Computed values

formula	space group	system	functional	result	measured
CrFe5Pd	R3m	-	SOGGA11	magnetic moment 0.89 μ_B/atom	-
B2 LaAg	-	-	PET-MAD-S 1.6 (machine-learned potential)	speed of sound (longitudinal, polycrystalline) 2.885 km s⁻¹; transverse sound velocity v_t of the polycrystalline aggregate 1.054 km s⁻¹; elastic-constant Debye temperature T_D 118.2 K	Debye temperature = 125 K (cubic, calorimetric)
Cu6AgNi	No. 25	(010)-plane biaxial strain: +2%	HSE06 hybrid DFT	DOS near E_F (about ±0.2 eV) 0.282 states/eV per atom; total energy per atom referenced to zero strain 7.447 meV/atom; average in-plane stress (tensile positive) 4.354 GPa	-
In3Ru	No. 136	(110)-plane biaxial strain: +2%	HSE06 hybrid DFT	theoretical bandgap energy 0.51 eV	-
HgScMg2	No. 139	-	DFT-LDA	DOS near E_F (about ±0.2 eV) 0.422 states/eV per atom	-
Al2Ga6As5Sb3	No. 160	-	PET-OMAD-S (machine-learned potential)	bulk modulus B 56 GPa	-
MgGe2	P6/mmm	-	r2SCAN meta-GGA	formation energy 0.15 eV per atom	-
tetragonal indium monotelluride	No. 140	(100)-plane biaxial strain: -0.8%	r2SCANh	total energy per atom referenced to zero strain 0.709 meV/atom; average in-plane stress (tensile positive) -0.420 GPa	-
Ni2PtCoSi4	No. 42	I4mm chemical order, 100% hetero-pairs	r2SCAN meta-GGA	lattice parameter a 5.178 Å; cell length b 5.179 Å; lattice constant c 14.32 Å; density 8.366 g/cm³; ⟨d_NN⟩ 2.301 Å	-
NbNi2Al8	Immm	+4.5% biaxial strain in the (100) plane	r2SCAN meta-GGA	total energy per atom referenced to zero strain 34.10 meV/atom; average in-plane stress (tensile positive) 7.732 GPa	-
CuAu-I ordered GaInAs2	No. 115	-	SevenNet-l3i5 (machine-learned potential)	V/N 26.7 A^3/atom	-
La3Li3Bi4	I-43d	-	HSE06 hybrid DFT	theoretical smallest valence-to-conduction band gap at the same k-point 0.575 eV	-